| formula | symmetry | system | method | remark | result |
|---|---|---|---|---|---|
| pristine W(110) | - | reaction HfCp2Me2 → Hf(C5H5)2Me* + Me* (HfCp2Me2 = bis(cyclopentadienyl)dimethylhafnium) at a full inhibitor layer of trimethoxy(propyl)silane (bound by Si(nPr)(OMe)3 → SiC5H13O2* + CH2O* + ½ H2; 2.0 per nm²), supercell area 1.48 nm², p_gas = 10 Pa | transition-state theory on rev-vdW-DF2//r2SCAN+rVV10 | not checked against measurements; a product has no bond to the surface, and might desorb; an unconfirmed saddle; the inhibitors move aside, over an unknown barrier; with estimated vibrations | log10 of the reverse rate constant in s⁻¹ at 250 °C 2.1 |
| the gas-phase dissociation NiFCl → NiCl + F | - | - | r2SCAN-D4//ωB97X-D3(BJ) | not checked against measurements | energy required to break the bond at T = 0 K 5.11 eV |
| alpha-quartz silicon(IV) oxide | - | Pt at an interstitial site (Ptᵢ), total magnetic moment 1 μB for q = -1 and 0 μB for q = -2, metastable configuration at q = -2 | DD-r2SCAN | one charge is never the lowest (negative U); such values missed their lab check | relaxation energy in charge state -1, from the equilibrium geometry of charge state -2 1.49 eV; electron–phonon coupling strength (Huang–Rhys factor) in charge state -1, from the geometry of charge state -2 69; effective phonon energy ħΩ in charge state -1, along the -1/-2 configuration coordinate 17 meV; relaxation energy in charge state -2, from the equilibrium geometry of charge state -1 2.00 eV; electron–phonon coupling strength (Huang–Rhys factor) in charge state -2, from the geometry of charge state -1 74; effective phonon energy ħΩ in charge state -2, along the -1/-2 configuration coordinate 23 meV |
| otherwise H-terminated Si(001)-(2×1) | - | reaction SiH2CH3* + H* → SiH2* + CH4(g) (elimination from an adsorbed fragment; the group's CH3 leaves with the other site's H) at the two atoms of one dimer (Ge-SiH2CH3 and Ge-H), A = 2.36 nm² per surface cell | ωB97M-V//r2SCAN+rVV10 with a CCSD(T) cluster correction | not checked against measurements; the path's product lies well above the lowest | barrier for the back reaction of the adsorbed products 0.97 eV |
| CHCHCHCCH(ads) → CHCHCH(ads) + CHC(ads) on NiSi₂(111) with Si termination | - | - | RPBE//rev-vdW-DF2 | not checked against measurements | Δ_rE for separately adsorbed species 0.63 eV |
| added chlorine atom in amorphous Ta₄N₅ | - | averaged over structural models, ZPE neglected | PBEsol on rescaled r2SCAN geometries | not checked against measurements; a most stable site has a host atom moved to another place, and a lower one may have been missed; the glass itself settled at a site, which makes this unsure; an unconverged hop may be higher; leaves out a cell with no converged saddle; for H in metallic glasses such barriers are mostly above the measured ones; a learned potential made the glass | diffusion energy barrier 3.26 eV |
| dissociation of adsorbed WF₃ into WF₂* and F* on Si-terminated t-WSi₂(112) (tetragonal) | - | - | RPBE//rev-vdW-DF2 | further bonds break past the saddle | forward barrier E_a,fwd, referenced to the adsorbed reactant 0.00 eV |
| isolated system of one neutral antimony atom and one neutral lutetium atom | - | state: lowest found, energy reference: free atoms | scalar-relativistic LDA | not checked against measurements | interaction potential at an internuclear distance of 1.5 Å 32.47 eV; interaction potential at an internuclear distance of 1.6 Å 20.81 eV; interaction potential at an internuclear distance of 1.8 Å 7.521 eV; interaction potential at an internuclear distance of 2 Å 1.089 eV; interaction potential at an internuclear distance of 2.2 Å -1.938 eV; interaction potential at an internuclear distance of 2.4 Å -3.120 eV |
| gaseous MnCl(CO)4⁻ | - | doublet, anion of: tetracarbonylchloromanganese | ωB97X-D3(BJ) | - | zero-point vibrational energy (ZPVE) 0.942 eV |
| an isolated pair of neutral O and Pd atoms | - | lowest electronic state found, relative to the separate atoms | scalar-relativistic Hartree-Fock | not checked against measurements | interaction potential at an internuclear distance of 1.1 Å 27.37 eV; interaction potential at an internuclear distance of 1.2 Å 16.26 eV; interaction potential at an internuclear distance of 1.3 Å 9.332 eV; interaction potential at an internuclear distance of 1.4 Å 5.203 eV; interaction potential at an internuclear distance of 1.5 Å 2.751 eV; interaction potential at an internuclear distance of 1.6 Å 1.164 eV |
| pristine Mo(110) | - | reaction C4H7O* + H2 → butanal + H* at a full inhibitor layer of butanal (bound by butanal → C4H7O* + ½ H2; 5.9 per nm²), supercell area 1.54 nm², p_gas = 10 Pa | transition-state theory on rev-vdW-DF2//r2SCAN+rVV10 | r2SCAN+rVV10 missed its lab check on layers' densities and losses; a lower path may exist; the loss may only thin the layer; the reference surface relaxed to a lower form; the saddle may be that of another motion | log10 of the site-normalized net reaction rate in s⁻¹ at 150 °C, with competing channels neglected -7.8; log10 of the site-normalized net reaction rate in s⁻¹ at 250 °C, with competing channels neglected -5.6; log10 of the site-normalized net reaction rate in s⁻¹ at 350 °C, with competing channels neglected -4.1; log10 of the site-normalized net reaction rate in s⁻¹ at 450 °C, with competing channels neglected -3.0 |
| gold (Au) | #225 | slip of u = 0.5b, with b = 1/6[11-2], on the (111) plane, in a short simulation cell | PBEsol on r2SCAN geometries | not checked against measurements | generalized stacking fault energy 90.1 mJ/m² |
| aqueous [Pb(NH₃)₂(H₂O)₂]²⁺ ion | - | distorted seesaw, singlet | B3LYP-D4/C-PCM with no outer waters | - | harmonic wavenumber of the highest-frequency mode 3829 cm⁻¹ |
| 4H-SiC | P63mc | B on C's site, on the 2a site with 4 Si neighbours at a mean 1.89 Å | DFT-HSE06 | a charge may not be stable; not checked against measurements | highest stable charge q 1 e; minimum stable charge state -1 e |
| the reaction Al(C2H5)3* + ScCp2Cl* → Al(C2H5)3Cl* + ScCp2* on Al/Sc-terminated Al3Sc(111) | - | - | rev-vdW-DF2 | - | scandium-chlorine distance in the activated complex (bond being broken) 3.33 Å; length of the forming Al-Cl bond in the transition state 2.65 Å; ν_imag of the transition state (magnitude, slab frozen) 42 cm⁻¹; net Bader charge of the adsorbate at the transition state -0.52 e; E_ZPE(TS) − E_ZPE(IS) 0.00 eV |
| a free-standing (001) film of 6 cation layers cut from monoclinic (P21/c) Hf0.5Zr0.5O2 | - | Hf and Zr in alternate planes, with 1 × (O replaced by NH) on each face per 27 Å² cell | PBEsol on r2SCAN+rVV10 geometries | not checked against measurements | specific surface energy (mean of both faces, relative to the crystal and free NH3 and H2O at 0 K) 2.24 J m⁻²; total energy referenced to the monoclinic (P21/c) bulk crystal and isolated NH₃ and H₂O at T = 0 K 621.2 meV per cation; relative energy of the parent bulk polymorph, referenced to bulk monoclinic P21/c 0.1 meV per cation; formation energy per NH replacing one O of the pristine slab, using NH₃ and producing H₂O (negative if favorable) 1.037 eV |